Computed values

glassy GeSe₂, reaction Ge-Se + H2S → Ge-SH + H-Se of one molecule with one Ge-Se bond, a single 2.38 Å bond, picked for its low product energy, between the attacked Ge (bound to 4 Se) and the leaving Se (bound to 2 Ge, bond angle 81°) | r2SCAN+rVV10 (remark: a learned potential made the glass) | calculated electronic gap of the cell at k = 0 before the gas molecule enters 1.04 eV | calculated cell bandgap at the Γ point with the molecule adjacent, prior to reaction 1.02 eV | calculated Γ-point band gap of the cell at the transition state 1.02 eV | calculated Γ-point band gap of the product supercell 1.01 eV